First-principles data

Compound	Space group	Theory	Volume of the structure optimised with an ML potential alone [Å³ per atom]	MLFF formation energy at the MLFF-optimized geometry [eV atom⁻¹]	Distance to the convex hull for the structure optimised solely with a machine-learnt potential [meV per atom]
NiCoSe2O6	R3	a learned potential, which relaxed it where DFT didn't	11.43	-0.981	146
Zr3Ta2Ge3B	#193	a learned potential, which relaxed it where DFT didn't	16.47	-0.808	37
Hf5Sn2S12	C2/m	the learned potential PET-MAD, at its own relaxed structure and not DFT's	25.27	-1.514	18
potassium copper selenide K3Cu5Se4	#82	a learned potential, which relaxed it where DFT didn't	24.12	-0.594	113
cesium ruthenium niobium telluride CsRuNb2Te6	#2	the learned potential PET-MAD, at its own relaxed structure and not DFT's	36.30	-0.595	70
intermetallic LaMgAl2	#63	a learned potential, which relaxed it where DFT didn't	23.83	-0.298	105
intermetallic NdRu3Zn6	#191	the learned potential PET-OMat, at its own relaxed structure and not DFT's	16.10	-0.042	166
intermetallic MnAuSn	#186	a learned potential, which relaxed it where DFT didn't	20.38	-0.097	121
NaH4BO4	Pba2	a learned potential, which relaxed it where DFT didn't	8.11	-1.698	21
Eu2SiO4	Cmcm	the learned potential PET-OMATPES, at its own relaxed structure and not DFT's	14.75	-3.170	0.0
CaCuScTe2Se	Cmcm	the learned potential PET-MAD, at its own relaxed structure and not DFT's	24.70	-1.372	46
lutetium telluride Lu2Te3	#166	a learned potential, which relaxed it where DFT didn't	32.39	-1.502	81